First-principles data

Task: estimate the SCAN result for cubic FeW3 (space group #225) (remark: doubtful: it includes the strain energy of another functional's geometry).
Answer: mixing enthalpy (reference states: W and Fe, both in space group Im-3m) 158.5 meV/atom